DFT results

Ga$_{2}$Al$_{3}$P$_{5}$ (space group #8) by r²SCAN => average distance from Al to its 4 nearest neighbors 2.366 Å
Li$_{2}$EuGeS$_{4}$ (space group #121), Co substituting for Li, substituted fraction x = 1/8 by PBEsol => M$_{tot}$ per cell 28 μB, largest single-site spin moment (m$_{max}$) 6.774 μB
Mg$_{2}$IrCuO$_{6}$ (space group #146), neutral vacancy on the Cu sublattice, 40-atom cell, chemical potentials of the pure elements by PBEsol => E$_{form}$ 2.60 eV
alpha-WC, S substituting for C, substituted fraction x = 1/18 by HSE06 => density of states within about 0.4 eV of the Fermi energy 0.088 states/eV per atom
rock-salt GaN, Bi substituting for Ga, substituted fraction x = 1/27 by r²SCAN => unit-cell edge length a 4.264 Å, average distance from the dopant site to its 6 nearest neighbors 2.295 Å, ΔV$_{atom}$/V$_{atom}$ 3.396 %
Ti$_{3}$In, slab cut parallel to the (10$\bar{1}$0) plane, slab thickness of about 10 Å by HSE06 => calculated VBM–CBM gap 0.00 eV
ScHf$_{3}$Pt$_{2}$ (space group #26), (010) surface plane, 8.1 Å slab by PBEsol => E$_{vac}$ − E$_{F}$ 3.71 eV
KAg$_{3}$Cl$_{6}$ (space group #65) by r²SCAN => unit-cell edge length a 9.211 Å, b-axis length 13.58 Å, c-axis lattice parameter 4.130 Å, ρ 3.698 g/cm3, mean NN distance 2.529 Å, average distance from Cl to its 2 nearest neighbors 2.554 Å
BaPdSi (space group #198), (001) surface plane, 6.6 Å slab by PBEsol => calculated VBM–CBM gap 0.00 eV
Sr$_{2}$Cu$_{2}$ZnO$_{2}$Se$_{2}$ (space group #139), (100) surface plane, 6.0 Å slab by PBEsol => electron affinity 3.30 eV
VSnS$_{2}$Se$_{2}$ (space group #6) by rev-vdW-DF2 => formation enthalpy -0.57 eV/atom
Sr$_{6}$SeTe$_{5}$ (space group #12), (010) surface plane, 13.9 Å slab by r²SCAN => E$_{vac}$ − E$_{VBM}$ 4.43 eV
Ca$_{2}$MgRh$_{3}$ (space group #194) by vdW-DF3-opt1 => density of states within about 0.4 eV of the Fermi energy 0.877 states/eV per atom
Pd$_{9}$AuSn$_{2}$ (space group #123), neutral vacancy on the Pd sublattice (site 1 of 4), 24-atom supercell by HSE06 => density of states within about 0.4 eV of the Fermi energy 0.414 states/eV per atom
Mo$_{5}$Sb$_{4}$ (space group #87), Pb substituting for Sb, substituted fraction x = 1/12 by PBEsol => density of states within about 0.4 eV of the Fermi energy 0.631 states/eV per atom
SrCdAsI (space group R-3m), sheet, 2 layers by optB88-vdW => E$_{vac}$ − E$_{VBM}$ 5.70 eV